Calculated properties

compound & space group & functional & volume per atom [Å³ per atom] \\
\hline
YAu$_{4}$P$_{2}$F & No. 59 & r2SCAN+rVV10 & 20.9 \\